Computed values

When substitutional W on the Al site at the Σ5 (210)[001] symmetric tilt grain boundary in L1₂-ordered Al₃Sc (solute on the most highly compressed Al site, 1.12 nm² of boundary per solute atom) is calculated with r2SCAN (remark: not checked against measurements), the ΔE_seg from a substitutional site in bulk Al₃Sc (negative = attractive) is -0.49 eV.